DFT results

LDA gives a thin film exposing the (110) face of tin (Sn) (approx. thickness 10 Å, In instead of the outermost Sn) a work function Φ of 4.22 eV.
PBE+D3(BJ) predicts that a two-dimensional crystal of GaIn3Te4 (Pm, #6) (1 monolayer) (remark: doubtful) has an E_vac − E_CBM of 3.98 eV.